DFT results

We ran HSE06 on LaZr2Ir2 in I4/mmm (remark: doubtful: it includes the strain energy of another functional's geometry) and found that its enthalpy of formation is -0.9 eV atom⁻¹. Measurements on undoped Ta2O5 (phase not stated) find a band gap of 4.2 eV (300 K). When a substitutional iridium impurity at the tantalum site (IrTa) in B-Ta2O5 (with 25% iridium) is calculated with mBEEF, the calculated largest energy gap near the Fermi level is 1.485 eV and the calculated occupied-unoccupied gap is 0.018 eV. When a substitutional phosphorus impurity at the sulfur site (PS) (site 4 of 10) in Hf2Zr2NbS10 in P3m1 (1 of 30 replaced) is calculated with r2SCAN+D3(BJ), the energy of substitution is 3.0 eV. When Sc2FeAg in P4/mmm is calculated with LDA, the volume is 16 A^3/atom. When the (101) face of La4YGa5 in P4/mmm (10.8 Å thick) is calculated with LDA (remark: doubtful: it includes the strain energy of another functional's geometry), the E_surf is 1.3 J m-2. When P substituting for O in BaB2PbO6 in R-3 (1 in 24) is calculated with r2SCAN, the net spin magnetisation per cell is 1 Bohr magnetons and the largest on-site spin moment is 0.333 Bohr magnetons. When a substitutional silicon impurity at the bismuth site (SiBi) in CaAuBi in Cmc2_1 (1 of 8 replaced) is calculated with r2SCAN, the DOS within ~0.4 eV of E_F is 0.153 states/eV per atom. Experimentally, undoped KTaO3 (perovskite, Pm-3m) has a band gap of 3.6 eV. When a substitutional germanium impurity at the tantalum site (GeTa) in KTaO3 in C2/m (1 of 6 replaced) is calculated with HSE06, the calculated largest energy gap near the Fermi level is 2.924 eV, the calculated occupied-unoccupied gap is 2.593 eV, the net spin magnetisation per cell is 1 Bohr magnetons and the largest on-site spin moment is 0.777 Bohr magnetons. We ran MACE-MPA-0 (machine-learned potential) on Ag3O2 in R-3m and found that its volume is 18 A^3/atom. When the (11-20) surface of CsLiTiF6 in P312 (10.6 Å film) is calculated with N12-SX, the conduction band minimum below the vacuum level is 3.7 eV. When Al9NiPt5 in R3 is calculated with HSE12, the calculated E_g is 0.0 eV. We ran LDA on a sheet of MgTe in R-3m (1L) and found that its enthalpy of formation is -0.7 eV atom⁻¹. We ran PBEsol on the (010) face of Ca2ZrO4 in Pbam (14.7 Å thick) and found that its calculated E_g is 3.5 eV. When a substitutional germanium impurity at the thallium site (GeTl) in Sr2TlSbO6 in R-3 (1 of 4 replaced) is calculated with HSE06, the calculated largest energy gap near the Fermi level is 2.092 eV and the calculated occupied-unoccupied gap is 0.000 eV. We ran r2SCAN on In3S4 in Fd-3m and found that its compression modulus is 63 GPa. We ran r2SCAN on the (101) surface of VMo2B2 in P4/mbm (5.5 Å film) and found that its WF is 4.0 eV. We ran HSE12 on a sheet of Sc2CF2 and found that its conduction band minimum below the vacuum level is 3.2 eV. We ran r2SCAN+rVV10 on the (110) surface of TiWCr2N2 in P4mm (4.1 Å film) and found that its WF is 4.1 eV. When a substitutional beryllium impurity at the cobalt site (BeCo) in B2 CoFe (1 of 16 replaced) is calculated with r2SCAN, the unit cell dimension a is 2.829 angstrom, the ⟨d_NN⟩ (dopant site, 8-fold coordination) is 2.443 angstrom and the relative change in volume per atom is -0.563 %. When the (100) surface of CaPd2GaGe in P4/nmm (6.2 Å film) is calculated with r2SCAN+rVV10+SOC (remark: doubtful: it includes the strain energy of another functional's geometry), the E_surf is 1.3 J m-2. When a substitutional vanadium impurity at the chromium site (site 1 of 3) in TlCr5Se8 in P-1 (1 of 10 replaced) is calculated with HSE06, the calculated largest energy gap near the Fermi level is 1.036 eV, the calculated occupied-unoccupied gap is 1.036 eV, the net spin magnetisation per cell is 29 Bohr magnetons and the largest on-site spin moment is 3.166 Bohr magnetons. When a neutral zinc-on-mercury antisite (ZnHg) (next to 1 S and 3 Se) in HgZn2S2Se in P3m1 (36-atom simulation cell, with respect to the elemental phases) is calculated with PBEsol, the E_form is -1.3 eV. We ran BLYP on a substitutional cobalt impurity at the copper site (CoCu) (site 3 of 4) in AgCu4 in P4/nmm (with 12.5% cobalt) and found that its DOS within ~0.4 eV of E_F is 0.479 states/eV per atom, its degree of spin polarisation around E_F is -40.47 %, its net spin magnetisation per cell is 1.514 Bohr magnetons and its largest on-site spin moment is 1.611 Bohr magnetons. We ran PBEsol on LaPtGe2 in Cmcm and found that its minimum optical phonon frequency ω_min at the Γ point (imaginary modes negative) is 44.78 cm^-1.